crystal  theory  unrelaxed interfacial cleavage energy [J m⁻²]  interfacial spacing [Å]  contact work function [eV]  shift of the vacuum level caused by the 2D overlayer [eV]
single-layer HfSe₂/Ni(100)  r2SCAN+rVV10  1.316  2.116  5.039  -0.195